AlRuSr2O6 in Fm-3m, no. 225 | PBEsol+DMFT (remark: not the ground state) | largest screened d-shell local moment in the paramagnetic phase: 2.298 μ_B | highest instantaneous on-site magnetic moment of the d electrons: 2.621 μ_B
D022 VAl3 in I4/mmm | PBEsol+DMFT | largest screened d-shell local moment in the paramagnetic phase: 0.163 μ_B | highest instantaneous on-site magnetic moment of the d electrons: 1.846 μ_B | quasiparticle mass enhancement: 1.255
ordered Mn2Ga0.5In0.5 in Cmmm, no. 65 | PBEsol+DMFT | largest screened d-shell local moment in the paramagnetic phase: 0.714 μ_B | highest instantaneous on-site magnetic moment of the d electrons: 2.150 μ_B | quasiparticle mass enhancement: 1.861
AuCrS2 in P2/c | PBEsol+DMFT (remark: not the ground state) | largest screened d-shell local moment in the paramagnetic phase: 3.052 μ_B | highest instantaneous on-site magnetic moment of the d electrons: 3.276 μ_B
Al3Ni2 in P63/mmc, no. 194, at 6 GPa | PBEsol+DMFT | largest screened d-shell local moment in the paramagnetic phase: 0.027 μ_B | highest instantaneous on-site magnetic moment of the d electrons: 0.919 μ_B | quasiparticle mass enhancement: 1.080
Cu16RuCo in C2/m, no. 12 | PBEsol+DMFT | largest screened d-shell local moment in the paramagnetic phase: 1.466 μ_B | highest instantaneous on-site magnetic moment of the d electrons: 1.753 μ_B | quasiparticle mass enhancement: 3.447
NiCaO3 in P63mc, no. 186 | PBEsol+DMFT | largest screened d-shell local moment in the paramagnetic phase: 0.000 μ_B | highest instantaneous on-site magnetic moment of the d electrons: 1.174 μ_B
Mn2MgNP in Cmcm, no. 63 | PBEsol+DMFT | largest screened d-shell local moment in the paramagnetic phase: 0.670 μ_B | highest instantaneous on-site magnetic moment of the d electrons: 2.065 μ_B | quasiparticle mass enhancement: 1.749
AlNb3 in P4/mmm, no. 123, +4.5% shear strain between [110] and [001] | PBEsol+DMFT | largest screened d-shell local moment in the paramagnetic phase: 0.088 μ_B | highest instantaneous on-site magnetic moment of the d electrons: 1.754 μ_B | quasiparticle mass enhancement: 1.102
Co2NiTi in P4/mmm, no. 123, at 2.5 GPa | PBEsol+DMFT | largest screened d-shell local moment in the paramagnetic phase: 0.344 μ_B | highest instantaneous on-site magnetic moment of the d electrons: 1.615 μ_B | quasiparticle mass enhancement: 1.614
YCr2AlO6 in R3, R3 order with 62% unlike pairs | PBEsol+DMFT (remark: not the ground state) | largest screened d-shell local moment in the paramagnetic phase: 2.928 μ_B | highest instantaneous on-site magnetic moment of the d electrons: 3.068 μ_B
AlTiO3 in Pnma, no. 62, +3% uniaxial strain along [010], other dimensions held | PBEsol+DMFT | largest screened d-shell local moment in the paramagnetic phase: 0.970 μ_B | highest instantaneous on-site magnetic moment of the d electrons: 1.314 μ_B